* La2AgCu3 [#69], substitutional Au on the Ag site, 1 in 6: N12 (remark: doubtful: it includes the strain energy of another functional's geometry) substitution energy -0.97 eV
* CsCaHF2 [#123], substitutional Ba on the Cs site, 1 in 8: DFT (LDA) (remark: doubtful: it includes the strain energy of another functional's geometry) substitution energy 1.07 eV
* SnGe11 [P1], Sb substituting for Ge (site 9 of 11), 1 in 33: optPBE-vdW (remark: doubtful: it includes the strain energy of another functional's geometry) substitution energy 0.58 eV
* Hf2ZrAgN [P2/m], As substituting for N, 1 in 6: SevenNet-0 (machine-learned potential) substitution energy 5.27 eV
* C15 NbCr2 [#227], substitutional Ag on the Nb site, 1 in 8: BEEF-vdW substitution energy 1.69 eV
* FeSi-type CoSi, substitutional vanadium on the Co site, 1 in 16: r2SCAN+rVV10 substitution energy 1.23 eV
* NbCo3Al2 [#123], substitutional Ga on the Al site, 1 in 8: OFR2 (remark: doubtful: it includes the strain energy of another functional's geometry) substitution energy 0.57 eV
* Nb3S [#5], substitutional Se on the S site, 1 in 8: DFT-PBEsol substitution energy 1.05 eV
* PbZrO3 [#74], substitutional Nb on the Zr site, 1 in 6: r2SCAN+rVV10 substitution energy 3.00 eV
* Ta4N5 [#87], substitutional Pb on the Ta site, 1 in 16: PET-OMat-S (machine-learned potential) substitution energy 6.77 eV
* SrNi2Ge [#194], substitutional Ag on the Ni site, 1 in 16: MACE-MPA-0 (machine-learned potential) substitution energy 0.58 eV
* Ba2Bi2Se5 [#164], substitutional Te on the Se site (next to 3 Bi), 1 in 20: SevenNet-0+D3(BJ) (machine-learned potential) substitution energy 0.16 eV
* ordered Sn0.375Si0.625 [#121], substitutional In on the Sn site (site 2 of 2), 1 in 15: DFT-r2SCAN (remark: doubtful) substitution energy 0.33 eV
* MgPb5SSe5 [#10], substitutional As on the Se site (next to 6 Pb), 1 in 10: DFT-PBEsol substitution energy 1.45 eV
* BaAg2SiSTe3 [#1], substitutional Sb on the S site, 1 in 4: DFT-r2SCAN (remark: doubtful: it includes the strain energy of another functional's geometry) substitution energy 2.28 eV
* Ag2SnSSe2 [Cm], Hg substituting for Ag, 1 in 12: DFT (LDA) (remark: doubtful: it includes the strain energy of another functional's geometry) substitution energy 0.08 eV
* ZrIBr2 [#40], substitutional Cl on the I site, 1 in 8: TM (remark: doubtful: it includes the strain energy of another functional's geometry) substitution energy -0.81 eV
* In3GaAs3Sb [Pmm2], Ge substituting for As (next to 2 Ga and 2 In), 1 in 12: DFT-r2SCAN (remark: doubtful) substitution energy 1.16 eV
* Ta3Nb3Co7 [#160], substitutional Sn on the Ta site (16-fold site), 1 in 12: SevenNet-0 (machine-learned potential) substitution energy 0.60 eV
* Cu3Au-type PtNi3, substitutional Nb on the Pt site, 1 in 8: r2SCAN+rVV10 substitution energy 0.09 eV
* ordered Ga0.375Al0.625As0.875Sb0.125 [#8], substitutional Si on the Ga site (site 2 of 3), 1 in 6: DFT-r2SCAN (remark: doubtful) substitution energy 1.69 eV
* Pt2AgSe4 [#10], substitutional P on the Se site (next to 1 Ag and 3 Pt), 1 in 16: r2SCAN+D3(BJ) substitution energy 0.50 eV
* LiScPdSn [F-43m], Tl substituting for Sn, 1 in 8: DFT-r2SCAN substitution energy 1.12 eV
* Ge3N4 [P31c], Li substituting for Ge (site 1 of 2), 1 in 12: DFT-HSE06 substitution energy 5.41 eV
* Mg3RhPd2Ga3 [P-62m], Cu substituting for Mg, 1 in 9: DFT (LDA) (remark: doubtful: it includes the strain energy of another functional's geometry) substitution energy 1.04 eV
* Sr3Pd7Si2 [#12], substitutional As on the Si site, 1 in 6: PET-OMat-S (machine-learned potential) substitution energy 0.70 eV
* μ-Ta7Ni6, substitutional Nb on the Ta site (15-fold site), 1 in 28: DFT-PBEsol substitution energy 0.10 eV
* Hf5N4 [#166], substitutional O on the N site (site 2 of 2), 1 in 16: r2SCAN+rVV10 substitution energy -0.91 eV
* Sb4Te3 [#166], substitutional Ir on the Sb site (3-fold site), 1 in 16: PET-OMat-S (machine-learned potential) substitution energy 0.67 eV
* Li2Ti3O7 [#11], substitutional In on the Ti site (site 3 of 3), 1 in 12: DFT-r2SCAN substitution energy 7.21 eV
* InAl2P2Sb [#8], substitutional Se on the P site (next to 3 Al and 1 In), 1 in 12: DFT-HSE06 (remark: doubtful: it includes the strain energy of another functional's geometry) substitution energy 0.68 eV
* ordered Mg0.2Zn0.8Te [#119], substitutional Al on the Zn site (site 1 of 2), 1 in 12: DFT (LDA) (remark: doubtful: it includes the strain energy of another functional's geometry) substitution energy 1.01 eV